Task: estimate the r2SCAN's bands fitted to HSE06's (with spin-orbit coupling) result for La₆WO₁₂ in R-3, rhombohedral.
Answer: band gap of the bands used, in HSE06 with spin-orbit coupling 4.63 eV

Q: What does r2SCAN+rVV10 give for InSnS₃ in P-31m, trigonal?
A: The volume is 25 Å³ per atom.

Q: What does Boltzmann equation in r2SCAN, with Si's mass set to 118.7 give for Ag₂ZnSiTe₄ in I-4, tetragonal (temperature: 300, mass of: Si, mass: 118.7)?
A: The mean lattice thermal conductivity at 300 K by the Boltzmann equation in r2SCAN, with one element's mass changed is 1.34 W/(m K), the lattice thermal conductivity in its best direction at 300 K by the Boltzmann equation in r2SCAN, with one element's mass changed is 1.36 W/(m K), the lattice thermal conductivity in its worst direction at 300 K by the Boltzmann equation in r2SCAN, with one element's mass changed is 1.31 W/(m K), the ratio of the best direction's lattice thermal conductivity to the worst's at 300 K by the Boltzmann equation in r2SCAN, with one element's mass changed is 1.04, the mean lattice thermal conductivity with one isotope of each element at 300 K by the Boltzmann equation in r2SCAN, with one element's mass changed is 1.35 W/(m K) and the mean width of the phonons, as a share of their frequency, at 300 K by the Boltzmann equation in r2SCAN, with one element's mass changed is 3.87 %.

Q: What does r2SCAN, harmonic give for Ti₃MoGa₂ in P-3m1, trigonal?
A: The lowest optical phonon at Γ (negative if imaginary) by r2SCAN is 112 cm⁻¹, the highest phonon at Γ without the LO shift by r2SCAN is 302 cm⁻¹, the lowest phonon among the waves that double the cell (negative if imaginary) by r2SCAN is 90 cm⁻¹, the most imaginary phonon (negative, or 0 if there is none) by r2SCAN is 0 cm⁻¹, the top of the phonon spectrum by r2SCAN is 322 cm⁻¹ and the mean phonon frequency by r2SCAN is 208 cm⁻¹.

Task: estimate the G₀W₀@r2SCAN (with r2SCAN's spin-orbit coupling added) result for BaIn₄Te₇ in Pmn2₁, orthorhombic.
Answer: calculated least direct gap by G0W0 with spin-orbit coupling 1.74 eV and calculated excess of the least direct gap over the band gap by G0W0 with spin-orbit coupling 0.00 eV

Task: estimate the MPB, on r2SCAN+rVV10 with the gap of HSE06 result for OsGa₃ in P4₂/mnm, tetragonal (remark: the shortest wavelength that was tried).
Answer: shortest wavelength at which a waveguide's dispersion is anomalous 1217 nm

Q: What does r2SCAN meta-GGA give for Ti₂WGe₂ in P4/mbm, tetragonal?
A: The density is 9.12 g/cm³, the energy above competing phases is 30 meV/atom, the cohesive energy is 5.53 eV/atom and the states at Fermi level is 0.31 per eV per atom.

Q: What does r2SCAN+rVV10 give for ThNbC₂ in Pnma, orthorhombic?
A: The net magnetic moment is 0.0 μB per atom.

Task: estimate the r2SCAN meta-GGA result for Nb₃Si₂ in P4/mbm, tetragonal.
Answer: formation energy -0.7 eV per atom

Q: What does r2SCAN meta-GGA give for ZnNi₂O₃(O₂) in C2/m, monoclinic (remark: the magnetic order is undecided)?
A: The largest atomic moment is 1.18 μB, the magnetisation is 0.27 T, the size of the spin polarisation at Fermi level is 100 % and the lead of parallel spins over the best other order is 4 meV per magnetic atom.

Q: What does HSE06 hybrid DFT give for MgHgCd₂S₄ in I-42m, tetragonal?
A: The calculated band gap is 2.2 eV.

Task: estimate the r2SCAN+U with independent particles and r2SCAN+U's gap, at long wavelengths result for Magnéli phase V₉O₁₇.
Answer: long-wave birefringence by independent particles 0.701 and long-wave refractive index by independent particles 3.81